Within r²SCAN+rVV10, Rb$_5$Gd$_2$Sc$_3$O$_{10}$ (#63) is found to have a net moment of 0.00 μB per atom.
Within HSE, InGaSe$_3$ (#159) is found to have a calculated least direct gap of 1.25 eV.
Within r²SCAN, the 6H-BaTcO$_3$(10$\bar{1}$0) surface is found to have a surface energy of 1.38 J/m².
CdF$_2$·2H$_2$O (#119) (scheme: MBD-FI, parts: layers) was studied in HSE06+TS (on r²SCAN+rVV10's structures), where its exfoliation energy in HSE06+TS equals 96.1 meV/Å².
Within HSE, Cu$_2$BeSiS$_4$ (#121) is found to have a calculated least direct gap of 2.84 eV.
Ag$_{16}$Cd$_7$Mn$_2$Sn$_7$Te$_{24}$S$_6$I$_2$ (#8) was studied in r²SCAN, where its shear modulus equals 12 GPa and its Young's modulus equals 34 GPa.
Within HSE06 (on a learned potential's structures, which DFT didn't relax again where its forces were small, with any size correction from that potential's own relaxations, and in HSE06's lattice), Zn$_2$Mn$_3$O$_8$ (#186) is found to have a migration barrier for O by vacancies in all three directions, by HSE06 of 2.25 eV.
the CuTe(10$\bar{1}$0) surface (#156) was studied in r²SCAN+rVV10, where its surface energy equals 0.36 J/m².
BaSi$_2$O$_2$N$_2$ (#60) was studied in HSE, where its calculated band gap equals 4.44 eV. Experimentally, BaSi2O2N2 (phase not stated) has a band gap of 6.6 eV.
Within HSE, AlAgCa3As2Se2 (P21/c, No. 14) is found to have an energy of formation of -1.40 eV per atom.
Within r²SCAN+U+rVV10, Zn$_2$P$_2$Se$_6$ (#15) is found to have a volume of 25.4 Å³ per atom.
Hf3Os2Pd2 (I4/mmm) was studied in GGA-PBEsol, where its energy of formation equals -0.70 eV per atom.
the BaSrLaInO$_5$(210) surface (#62) was studied in r²SCAN, where its ionization potential equals 4.38 eV.
Within r²SCAN+rVV10, Zn$_9$Se$_8$Cl$_2$ (#115) is found to have an energy of formation of -0.91 eV per atom.
the Ni$_6$Zn$_3$Al$_2$Ge$_3$(110) surface (#206) was studied in RPBE, where its adsorption energy of H by RPBE equals -0.26 eV.
pyrochlore Cd$_2$Ta$_2$O$_7$ was studied in r²SCAN, where its density equals 8.27 g/cm³, its energy above competing phases equals -24 meV/atom and its cohesive energy equals 5.95 eV/atom.
Cu$_6$TiSi$_2$S$_9$ (#44) was studied in r²SCAN, where its density equals 4.02 g/cm³, its energy above competing phases equals 24 meV/atom and its cohesive energy equals 4.21 eV/atom.
the Ba$_2$PbZrO$_6$(11$\bar{2}$0) surface (#148) was studied in r²SCAN, where its surface energy equals 1.13 J/m².
Within the study of a defect in HSE06 (with r²SCAN's lattice and size correction), an interstitial H atom in SrCa$_2$SnTe$_4$ (#42) is found to have a defect's donor level by HSE06, below the conduction-band bottom of 0.79 eV, a defect's acceptor level by HSE06, above the valence-band top of 0.62 eV, a defect's deepest level by HSE06, from the nearer band edge of 0.62 eV and a formation energy of interstitial H⁺ at the valence-band top, from H2 gas, by HSE06 of 1.34 eV.
Within r²SCAN, Ir$_2$Ga (#10) is found to have a shear modulus of 125 GPa and a Young's modulus of 326 GPa.
An isolated Cu solute atom in Fe$_3$Co$_4$Zn (#123) was studied in r²SCAN, where its heat of solution of Cu equals 0.33 eV, its heat of solution of Cu at saturation equals 0.48 eV, its change of volume by one atom of Cu equals 2.2 Å³ and its excess of the heat at saturation over that from the element equals 0.15 eV.
The (001) surface of Sc2FeRu2Al (Cmcm) was studied in r²SCAN, where its surface energy equals 2.05 J/m².
Within HSE, Cu$_2$MgSnTe$_4$ (#121) is found to have a calculated band gap of 0.93 eV.
Within GGA-PBEsol, Al4GeP3 (P-4m2) is found to have a calculated band gap of 0.00 eV.